The Hf primary knock-on atom (PKA) in hafnium dioxide (monoclinic baddeleyite structure, axes a < b < c, β = 99°, bonded to 7 O, 192-atom cell at 0 K, kicked about 3° off [010], 38° from pointing at a bonded neighbour, on a line that passes 1.3 Å from the O atom 1.6 Å ahead) was studied in r²SCAN molecular dynamics, where its peak displacement of the struck atom (35.7 eV recoil) equals 3.48 angstrom, its peak displacement of the struck atom (39.1 eV recoil) equals 3.60 angstrom and its peak displacement of the struck atom (42.8 eV recoil) equals 3.71 angstrom.

Within r²SCAN molecular dynamics, the Al primary knock-on atom (PKA) in aluminium nitride (P6₃mc) (wurtzite structure, bonded to 4 N, 192-atom cell at 0 K, kicked about 3° off [000-1], 69° from pointing at a bonded neighbour, on a line that passes 0.2 Å from the N atom 3.1 Å ahead) is found to have a peak displacement of the struck atom (97.2 eV recoil) of 4.43 angstrom and a peak displacement of the struck atom (106 eV recoil) of 5.97 angstrom.